Computed values

formula  symmetry  case  functional  remark  electron effective mass m* [mₑ]
ZrBrCl  R3m  sheet, 2 layers  DFT (LDA)  -  0.79
monoclinic Hg2Zn3S3Te2  Cm, #8  -  DFT-r2SCAN  -  0.08
monoclinic C3Sn3Si2  Cm, #8  -  DFT-r2SCAN  -  0.34
monoclinic La3GaAl4O12  Cm, #8  -  DFT-PBEsol  -  0.51
monoclinic SnH2F2  P21, #4  -  DFT (LDA)  -  0.72
monoclinic Cd8TeSe4S3  Cm, #8  -  DFT-HSE06  -  0.13
Ca3Al2O6  I4/mmm  -  WC  -  0.55
monoclinic Hf2Te3SCl4  Cm, #8  -  rev-vdW-DF2  doubtful  0.35
PbTi2O5  Pmmn  -  DFT-r2SCAN  doubtful  1.48
trigonal Ca2CdI6  P-31m, #162  nanosheet, number of layers: 2  r2SCAN+D3(BJ)  -  0.65
tetragonal Ga4SiGeTe2  I-4, #82  -  DFT-r2SCAN  -  0.15
rhombohedral Te2Se  R3m, #160  nanosheet, layer number N = 1  vdW-DF-C09  -  0.11
trigonal GeBiTe3  P-31m, #162  nanosheet, number of layers: 3  HSE06+D3(BJ)  -  0.11
monoclinic GaNbO4  P2/c, #13  -  DFT-PBEsol  -  1.05
monoclinic Ba2CaSnTe4  P2/m, #10  -  DFT-r2SCAN  -  0.41
triclinic AlInGa6Te4Se4  P1, #1  -  DFT (LDA)  -  0.12
monoclinic ordered Cd0.8Hg0.2Te  Cm, #8  -  DFT-r2SCAN  -  0.07
rhombohedral KBiSeTe  R3m, #160  -  DFT-PBEsol  -  0.15
hexagonal CsLuTe2  P63/mmc, #194  -  mBEEF  -  0.47
monoclinic Y3In3SeS5  Cm, #8  -  DFT-PBEsol  doubtful  0.37
monoclinic Li2HgSnS3Te  Cm, #8  -  SG4  -  0.17
monoclinic Hf4TiSSe9  Cm, #8  -  optB88-vdW  doubtful: the gap is so narrow that the bands may be inverted  0.54
cotunnite-type CaF2  -  -  DFT-r2SCAN  -  0.58
trigonal Na2ReI6  P-31m, #162  -  r2SCAN+rVV10  not the ground state; doubtful  1.23
tetragonal Li2HgSiSe4  I-42m, #121  -  EV93  -  0.21
monoclinic La4Al3InSe8  Cm, #8  -  DFT-r2SCAN  -  0.76
rhombohedral Sr3In3Sn2GeH3  R3, #146  -  DFT-r2SCAN  -  0.26
monoclinic PbCdBr2I2  C2/m, #12  -  DFT (LDA)  -  0.34
tetragonal Li2CdSiS4  I-4, #82  -  DFT-r2SCAN  -  0.38
Sc3Al2As3Se3  Pmm2  -  rMS-RPBEl  doubtful  0.44
InAl4As4Sb  Imm2  -  DFT-PBEsol  -  0.10
FrAgS  Cmcm  -  r2SCAN+rVV10  -  0.37